Computed values

G0W0+BSE predicts that CaZnHf2O6 (space group Imm2) has a refractive index at 589 nm including excitonic effects of 2.209.

G0W0+BSE gives ZnPbF6 (space group R-3) a refractive index at 589 nm including excitonic effects of 1.830.

HSE06+BSE predicts that Ba2SrO3 (space group P-3m1) has a refractive index at 589 nm including excitonic effects of 2.098.

HSE06+BSE gives h-MgO (2 GPa) a refractive index at 589 nm including excitonic effects of 1.790. Experiment gives MgO (periclase, Fm-3m) at ambient pressure a refractive index of 1.74 (visible light).

HSE06+BSE predicts that BeS (space group P42/mnm) (+0.5% uniaxial strain along [001]) has a refractive index at 589 nm including excitonic effects of 2.384.

HSE06+BSE predicts that 3C-AlN (8 GPa) has a refractive index at 589 nm including excitonic effects of 2.247. As measured, AlN (P63mc) at ambient pressure has a refractive index of 2.1 (infrared).

G0W0+BSE predicts that NaAlAsH (space group P63mc) (uniaxial strain ∥ [11-20]: -1%) has a refractive index at 589 nm including excitonic effects of 2.795.

HSE06+BSE predicts that B3 BeSe ((001) in-plane biaxial strain of -1.5%) has a refractive index at 589 nm including excitonic effects of 2.645.

HSE06+BSE predicts that ScGaAl2N4 (space group Pm) (8 GPa) has a refractive index at 589 nm including excitonic effects of 2.380.

HSE06+BSE gives Al3BN4 (space group P-43m) ((110) in-plane biaxial strain of -0.5%) a refractive index at 589 nm including excitonic effects of 2.218.

HSE06+BSE gives Li6AsO5I (space group F-43m) a refractive index at 589 nm including excitonic effects of 1.875.

HSE06+BSE gives LaOBr (space group P4/nmm) a refractive index at 589 nm including excitonic effects of 2.111. Experiment gives LaOBr (tetragonal, P4/nmm) a refractive index of 2 (Tb- or Tm-doped phosphor).

G0W0+BSE predicts that Pb2AlTaO6 (space group Fm-3m) has a refractive index at 589 nm including excitonic effects of 2.745.

HSE06+BSE predicts that wurtzite BeTe (space group P63mc) has a refractive index at 589 nm including excitonic effects of 2.958. When BeTe (F-43m) is measured, the refractive index is 2.65 (at 589 nm).

HSE06+BSE gives Sr6ZrO8 (space group Fm-3m) (+3% uniaxial strain along [111]) a refractive index at 589 nm including excitonic effects of 1.973.

G0W0+BSE gives Ba2ZrGeO6 (space group P4/mmm) a refractive index at 589 nm including excitonic effects of 2.205.

HSE06+BSE predicts that BaSrAl2Ga2O8 (space group P-3) (+1% biaxial strain in the (0001) plane, other dimensions held) has a refractive index at 589 nm including excitonic effects of 1.855.

HSE06+BSE predicts that Sr5CaO6 (space group C2/m) has a refractive index at 589 nm including excitonic effects of 2.004.

G0W0+BSE gives K2ScInO4 (space group P2/m) a refractive index at 589 nm including excitonic effects of 1.936.

QSGW+BSE predicts that elpasolite K2LiAlH6 (4.5 GPa) has a refractive index at 589 nm including excitonic effects of 1.845.

HSE06+BSE gives AlBN2 (space group P-4m2) (2.5 GPa) a refractive index at 589 nm including excitonic effects of 2.274.

HSE06+BSE predicts that CdAl2S4 (space group P-42m) has a refractive index at 589 nm including excitonic effects of 2.407.

HSE06+BSE gives Al4GeHfO10 (space group Amm2) (2.5 GPa) a refractive index at 589 nm including excitonic effects of 1.889.

HSE06+BSE gives CsRb2At3 (space group P-3m1) ((0001) in-plane biaxial strain of +0.5%) a refractive index at 589 nm including excitonic effects of 2.054.